compound & symmetry & case & functional & electron affinity χ [eV] \\
\hline
β-plumbous fluoride & - & (1 1 0) surface plane, terminated by half a plane of PbF2, with PbF2 beneath, from the bulk band edges & r²SCAN & 1.83 \\
C14H18O12S2Zn & P-1 & (010) surface, ending in H (out of H3O) over O, H, H2O (out of H3O) and H, from the bulk band edges & r2SCAN+rVV10 & 2.49 \\
SrPdF4 & I4/mcm, #140 & (1 0 1) surface plane, F-terminated, with Sr beneath, from the bulk band edges & r²SCAN & 3.31 \\
Cs2CuF6 & I4/mmm, #139 & (1 1 2) surface plane, terminated by 2 F, with Cs2CuF2 beneath, from the bulk band edges & HSE06 & 7.35 \\
Ba3MgSb2O9 & P63/mmc & (10-10) surface, ending in Ba2O2 (out of Ba2Sb2O2) over 2 O, 2 Sb (out of Ba2Sb2O2) and 4 O, from the bulk band edges & HSE06 & 0.73 \\
K2SrCu(NO2)6 (potassium strontium hexanitrocuprate(II)) & Fmmm, #69 & (1 0 0) surface plane, terminated by 2 O, with SrCuN4O4 beneath, from the bulk band edges & r²SCAN & 4.59 \\
TlCdBr3 & Pnma, #62 & (1 0 1) surface plane, Br-terminated, with Tl beneath, from the bulk band edges & r2SCAN+rVV10 & 3.51 \\
SrCaLaBiO6 & Pc, #7 & (0 1 0) surface plane, O-terminated, with O and SrO beneath, from the bulk band edges & r²SCAN & 3.32 \\
ordered Hf0.75Ti0.25O2 & I-42m, #121 & (1 0 1) surface plane, O-terminated, with Hf beneath, from the bulk band edges & r²SCAN & 2.52 \\
Ba3In4O9 & R32, #155 & (10-11) surface plane, terminated by 2 O, with Ba beneath, from the bulk band edges & HSE06 & 2.68 \\
Ba2SrWO6 & C2/m, #12 & (1 1 -1) surface plane, O-terminated, with 2 Ba beneath, from the bulk band edges & HSE06 & 0.65 \\
zircon-type calcium chromate(VI) & - & (1 1 0) surface plane, terminated by 2 O, with CaCr beneath, from the bulk band edges & r²SCAN & 5.37 \\